HSE06 gives substitutional Zn on an Hf site near the amorphous HfO$_2$/amorphous InGa$_3$Zn$_2$O$_8$ interface (distance to interface 1 = 1.0 Å, in a-HfO$_2$, O coordination number 5) (remark: one site in one model; involves a charge at which the stack's own anions bond to each other; this method missed its lab check; includes rebonding) a vertical transition level relative to the a-InGa$_3$Zn$_2$O$_8$ valence band maximum, q = +1 → 0 of 3.32 eV, a Franck-Condon shift in the final state of the +1 → 0 charge transition of 1.76 eV and a 1D configuration coordinate offset ΔQ, charge states +1/0 of 9.8 amu^½ Å.
r²SCAN+rVV10 predicts that GaEt3 adsorbed on bare GaAs(110) (not dissociated, surface concentration 0.74E14 cm-2) (remark: at best metastable, as a reacted form is lower in r2SCAN+rVV10) has a minimum Ga-As distance between adsorbate Ga and surface As of 2.60 Å, a largest Δr(Ga–C) upon adsorption of 0.089 Å and a largest Δr(C–H) upon adsorption of 0.010 Å.
r²SCAN + T-matrix and Boltzmann transport predicts that La on C's site in 4H-SiC (P63mc) (4H polytype, hexagonal (h) C site, charge +2, 1 unpaired electron, La relaxed off the site, no free-carrier scattering, averaged over directions) (remark: this method missed its lab check on dopants that give free carriers; the defect's scattering is probably a little low; leaves out scattering by the defect's spin or reorientation; rough, as it's largely extrapolated to long waves) has a κ$_{ph}$ (T = 300 K, n$_{def}$ = 1 × 10²¹ cm⁻³) of 35.4 W m-1 K-1.
r²SCAN + transition-state theory with a kT/h prefactor gives a near-interface Si dangling-bond defect (two Ge neighbors, one O neighbor) in HfO$_2$/SiO$_2$/strained Si$_{0.75}$Ge$_{0.25}$(001) (lattice-matched in plane to Si) (0.4 Å into the Si0.75Ge0.25 from interface 4, the lower (001) face of Si0.75Ge0.25 against SiO2, total charge 0, reaction: Si-F → bare Si + F in a nearby bond) (remark: one path at one site in one model; the bonds that change differ from those named; not checked against measurements) a log10 of the forward rate per second at 125 °C of -18.6, a log10 of the forward rate per second at 400 °C of -5.5, a common logarithm of the reverse rate per second at 125 °C of 4.3 and a common logarithm of the reverse rate per second at 400 °C of 8.1.
LDA gives polar Pca2₁ ZrO$_2$ with cation-site fractions of 3.12% Si and 3.12% Sn (σ = 0, one Zr$_{30}$SiSnO$_{64}$ SQS supercell, coherent polarization reversal with polar/spacer layer exchange) (remark: the same calculation in r2SCAN+rVV10 missed its lab check; real films switch at far lower fields) a homogeneous-switching coercive field from the path's steepest slope, forward of 7.3 MV/cm and an intrinsic coercive field from the maximum slope of the switching path, backward of 8.5 MV/cm.
r²SCAN+rVV10 gives a regular Sn-Al bond with added 2 F near the interface of amorphous Al2O3 on SnO(001) (0.7 Å into the SnO from interface 1) (remark: one site in one model; not checked against measurements) an energy change upon passivation, with atoms supplied by or released as F$_2$ molecules and the Fermi energy at the center of the SnO bandgap (negative when exothermic) of -7.49 eV and a passivation reaction energy (negative if exothermic) from 2 HF, releasing H2 (Fermi level at mid-gap of SnO) of -1.86 eV.
TASK predicts that nitrogen substituting for oxygen near the interface of amorphous SiO$_2$ on amorphous InGaZnO$_4$, model 2 (3.5 Å into the a-InGaZnO$_4$ from interface 2) (remark: one site in one model; the glass itself may hold the carrier; the same calculation in HSE06 missed its lab check) has an ε(0/-1) − E$_{VBM}$, a-InGaZnO$_4$ of 0.56 eV.
optB88-vdW//rev-vdW-DF2 gives the reaction CH$_3$CH(CH$_3$)OH* → CH$_3$CH(CH$_3$)O* + H* on Ru(0001) precovered with 1.3 DMPD per nm² (1.59 nm² cell, dmpd: 2,4-dimethylpentadienyl) (remark: the same calculation in rev-vdW-DF2 missed its lab check on clean surfaces' barriers; the clean surface's cell may differ in width) a transition-state destabilization relative to the clean surface, both energies referenced to the gas (positive = less stable) of -0.01 eV.